Simulation summary

α-cristobalite SiO₂(101) with 4.9 Q³ silanols/nm², C atom (in C9H23Al2O2; bonded to 3 H and Al; one of 3 alike) of the adsorbed product of the step O-SiMe3* + [AlMe2(OiPr)]2 → O-Al2Me3(OiPr)2* + SiMe4 (earlier: SiMe3(NMe2) binds at O-H and loses NMe2 as HNMe2), areal coverage of 0.61 per square nanometer
functional: HSE06 ΔSCF on r²SCAN+rVV10 geometries
remark: not checked against measurements; the product may have lower forms
core-level C 1s binding-energy shift (relative to C bonded to 3 H and Al in gaseous [AlMe2(OiPr)]2): 0.03 eV